At the r2SCAN meta-GGA level, Zr₄WN₄ (I4/m, no. 87) shows a ρ_calc of 8.803 g/cc, a nearest-neighbor distance averaged over all atoms of 2.220 angstrom, an a-axis lattice constant of 7.049 angstrom, a c-axis length of 4.592 angstrom and an average W-site bond length (4 nearest neighbors) of 2.202 angstrom.

At the r2SCAN meta-GGA level, Hf₆C₂B (P-31m, no. 162) (P-31m order with 33% unlike pairs) shows a ρ_calc of 12.11 g/cc, a nearest-neighbor distance averaged over all atoms of 2.279 angstrom, an a-axis lattice constant of 5.727 angstrom and a c-axis length of 10.68 angstrom.

At the r2SCAN+D3(BJ) level, LuI₃ (P6₃/m, no. 176) shows a ρ_calc of 5.370 g/cc, a nearest-neighbor distance averaged over all atoms of 3.006 angstrom, an a-axis lattice constant of 10.04 angstrom, a c-axis length of 3.940 angstrom and an average I-site bond length (2 nearest neighbors) of 3.006 angstrom. In the lab, LuI3 (R-3) shows a density of 5.68 g/cm³.

At the DFT (PBEsol) level, KPN₅O₂ (P2₁/c, no. 14) shows a ρ_calc of 1.984 g/cc, a nearest-neighbor distance averaged over all atoms of 1.483 angstrom, an a-axis lattice constant of 5.110 angstrom, a unit-cell edge length b of 13.95 angstrom, a c-axis length of 8.314 angstrom and a lattice angle β of the conventional cell of 103.5 °.

At the r2SCAN+D3(BJ) level, C₃₀H₁₆N₉ (P-1, no. 2) (at 2 GPa) shows a ρ_calc of 1.546 g/cc, a nearest-neighbor distance averaged over all atoms of 1.155 angstrom, a minimum first-shell coordination distance d_min of N of 1.158 angstrom, a distance from N to its farthest first-shell neighbor of 1.471 angstrom and a ΔV/V0 of -11.91 %.

According to r2SCAN meta-GGA, CoNi₂InSb (P3m1, no. 156) has a ρ_calc of 8.978 g/cc, a nearest-neighbor distance averaged over all atoms of 2.478 angstrom, an a-axis lattice constant of 4.116 angstrom, a c-axis length of 5.205 angstrom and an average Co-site bond length (11 nearest neighbors) of 2.666 angstrom.

At the r2SCAN meta-GGA level, Ti₇W₅ (Cmmm, no. 65) shows a ρ_calc of 10.56 g/cc, a nearest-neighbor distance averaged over all atoms of 2.720 angstrom, an a-axis lattice constant of 6.439 angstrom, a unit-cell edge length b of 19.14 angstrom, a c-axis length of 3.202 angstrom and an average distance from the Ti site to its first coordination shell of 2.962 angstrom.

At the r2SCAN meta-GGA level, V₆MnCo (Pm-3, no. 200) shows a ρ_calc of 7.013 g/cc, a nearest-neighbor distance averaged over all atoms of 2.377 angstrom, an a-axis lattice constant of 4.631 angstrom and an average Mn-site bond length (12 nearest neighbors) of 2.587 angstrom.

At the DFT (PBEsol) level, IrCo₁₂Ga₃ (P4/mmm, no. 123) (remark: doubtful) shows a ρ_calc of 10.34 g/cc and a c-axis length of 14.19 angstrom.

At the rVV10 level, C14H8AgP6O2 (P-1) (at 3 GPa) shows a ρ_calc of 2.357 g/cc, a nearest-neighbor distance averaged over all atoms of 1.316 angstrom and an average Ag-site bond length (4 nearest neighbors) of 2.440 angstrom.

According to r2SCAN meta-GGA, Cd₂BeS₂Se (Imm2, no. 44) has a ρ_calc of 4.684 g/cc, a nearest-neighbor distance averaged over all atoms of 2.280 angstrom, an a-axis lattice constant of 3.946 angstrom, a unit-cell edge length b of 11.77 angstrom, a c-axis length of 5.754 angstrom and an average Be-site bond length (4 nearest neighbors) of 2.209 angstrom.

At the r2SCAN meta-GGA level, Ba2Mg6SnSi2 (Cm) shows a ρ_calc of 3.312 g/cc, a nearest-neighbor distance averaged over all atoms of 2.891 angstrom, an a-axis lattice constant of 17.14 angstrom, a unit-cell edge length b of 9.375 angstrom, a c-axis length of 8.576 angstrom and a lattice angle β of the conventional cell of 120.0 °.

At the rev-vdW-DF2 level, Nb₂Re₂Se₅Te₃ (P3m1, no. 156) shows a ρ_calc of 8.076 g/cc, a nearest-neighbor distance averaged over all atoms of 2.628 angstrom, an a-axis lattice constant of 3.500 angstrom, a c-axis length of 25.90 angstrom and an average Nb-site bond length (6 nearest neighbors) of 2.654 angstrom.

According to DFT (PBEsol), RhCoAl₂ (P4/mmm, no. 123) (P4/mmm order with 67% unlike pairs) has a ρ_calc of 7.305 g/cc, a nearest-neighbor distance averaged over all atoms of 2.502 angstrom, an a-axis lattice constant of 5.819 angstrom and a c-axis length of 5.795 angstrom.

At the r2SCAN meta-GGA level, CaLiGa₃ (I-4m2, no. 119) shows a ρ_calc of 4.393 g/cc, a nearest-neighbor distance averaged over all atoms of 2.669 angstrom, an a-axis lattice constant of 4.202 angstrom, a c-axis length of 10.97 angstrom and an average Li-site bond length (4 nearest neighbors) of 2.583 angstrom.

According to r2SCAN meta-GGA, TiCoCuNi (F-43m, no. 216) (remark: doubtful: a missing or small moment may come from starting with too little spin, or none) has a ρ_calc of 8.036 g/cc, a nearest-neighbor distance averaged over all atoms of 2.486 angstrom, an a-axis lattice constant of 5.742 angstrom and an average Ni-site bond length (8 nearest neighbors) of 2.486 angstrom.

At the r2SCAN meta-GGA level, Sr4Ni3Sb (Pmm2) shows a ρ_calc of 4.811 g/cc, a nearest-neighbor distance averaged over all atoms of 2.768 angstrom, an a-axis lattice constant of 4.396 angstrom, a unit-cell edge length b of 4.655 angstrom, a c-axis length of 10.94 angstrom and an average Sb-site bond length (2 nearest neighbors) of 2.516 angstrom.

According to r2SCAN+rVV10, MnGeO₂ (P4/nmm, no. 129) has a ρ_calc of 4.993 g/cc, a nearest-neighbor distance averaged over all atoms of 2.059 angstrom, an a-axis lattice constant of 3.793 angstrom, a c-axis length of 7.378 angstrom and an average Mn-site bond length (4 nearest neighbors) of 2.036 angstrom.

At the r2SCAN meta-GGA level, Bi₂SbS₄ (Imma, no. 74) shows a ρ_calc of 5.960 g/cc, a nearest-neighbor distance averaged over all atoms of 2.805 angstrom, an a-axis lattice constant of 7.906 angstrom, a unit-cell edge length b of 11.14 angstrom, a c-axis length of 8.453 angstrom and an average distance from the S site to its first coordination shell of 2.847 angstrom.

According to r2SCAN meta-GGA, TaWCo₆ (I4mm, no. 107) has a ρ_calc of 12.94 g/cc, a nearest-neighbor distance averaged over all atoms of 2.496 angstrom, an a-axis lattice constant of 3.585 angstrom, a c-axis length of 14.35 angstrom and an average W-site bond length (12 nearest neighbors) of 2.515 angstrom.

According to DFT (PBEsol), CaCoRh₄P₂ (Immm, no. 71) has a ρ_calc of 8.262 g/cc, a nearest-neighbor distance averaged over all atoms of 2.333 angstrom, an a-axis lattice constant of 3.748 angstrom, a unit-cell edge length b of 6.701 angstrom, a c-axis length of 9.164 angstrom and an average Ca-site bond length (24 nearest neighbors) of 3.372 angstrom.

According to r2SCAN meta-GGA, ScHfTaO₆ (P-31c, no. 163) has a ρ_calc of 7.644 g/cc, a nearest-neighbor distance averaged over all atoms of 2.022 angstrom, an a-axis lattice constant of 5.267 angstrom, a c-axis length of 9.050 angstrom and an average Hf-site bond length (6 nearest neighbors) of 2.072 angstrom.

At the r2SCAN+rVV10 level, Ti₃HfSSe₇ (Cm, no. 8) shows a ρ_calc of 5.572 g/cc, a nearest-neighbor distance averaged over all atoms of 2.536 angstrom, an a-axis lattice constant of 25.07 angstrom, a unit-cell edge length b of 3.586 angstrom, a c-axis length of 6.202 angstrom and a lattice angle β of the conventional cell of 104.2 °.

According to DFT (PBEsol), Mo₃V₂ (P4/mmm, no. 123) has a ρ_calc of 9.076 g/cc, a nearest-neighbor distance averaged over all atoms of 2.640 angstrom, an a-axis lattice constant of 3.057 angstrom, a c-axis length of 15.27 angstrom and an average V-site bond length (8 nearest neighbors) of 2.639 angstrom.